First-principles data

Q: What does DFT (PBEsol) give for Sr2NiCu in R3m?
A: The atomic volume is 28.8 Å³ per atom.

Q: What does DFT (PBEsol) give for Mo2Nb3Rh in #123?
A: The atomic volume is 16.1 Å³ per atom.

Q: What does HSE06 hybrid DFT give for Hf3N3Ti in #160?
A: The atomic volume is 12.6 Å³ per atom.

Task: estimate the DFT (PBEsol) result for Ba2NbO4 in #139.
Answer: atomic volume 15.7 Å³ per atom